Computed values

With GGA-PBEsol, we obtain for Ga₂InP₂As in Cm a lowest optical phonon frequency at Γ (imaginary shown as negative) of 70.29 cm-1.

Calculations on MgGeS2 in P63mc with SCAN+rVV10 yield a formation energy of -0.85 eV atom⁻¹.

Calculations on Cu2PS4 in I-42m (+2.4% biaxial strain in the (001) plane, other dimensions held) with MGGAC yield a density of electronic states g(E) within roughly 0.2 eV on either side of the Fermi level of 0.944 states/eV per atom.

Calculations on Cd₂Rb₂F₄BrCl in I4mm (at p = 0.5 GPa) with HSE06+BSE yield a real part of the complex refractive index at 589 nm with excitonic effects of 1.730.

With SCAN+rVV10, we obtain for ScNaSeTe in I2₁2₁2₁ a calculated band gap of 2.24 eV.

With r²SCAN+rVV10, we obtain for ordered Hf₀.₂₅Zr₀.₇₅O₂ in I4̄2m a formation energy of -3.80 eV atom⁻¹.

Calculations on Mo2Ru3Ni in P3m1 with PET-OMat-S (machine-learned potential) yield a volume per atom of 14.0 Å³/atom.

With DFT-LDA, we obtain for Sr2PbS3 in P-3m1 a calculated minimum direct band gap of 1.878 eV.

With r²SCAN, we obtain for AuMoZrHf in P4mm a basal-plane ρλ of 11.04 10⁻¹⁶ Ω m² and a ρ_0 × λ (∥ c) of 10.64 10⁻¹⁶ Ω m².

With DFT-LDA, we obtain for tetragonal zircon bismuth vanadate in I4₁/amd (-0.8% axial strain in the [100] direction) a calculated band gap of 2.56 eV.

With DFT-LDA, we obtain for In₃As₂Sb in I4̄m2 a formation energy of -0.15 eV atom⁻¹.

Calculations on AlInPSb in P2₁/m with OFR2 yield a volume per atom of 22.6 Å³/atom.